DFT (PBEsol) predicts that YGaO3 (C2/m) has a GH of 54.26 GPa, a modulus of elasticity (Hill average) of 145.3 GPa and an orientationally averaged effective hole mass (harmonic average) of 2.117 m0.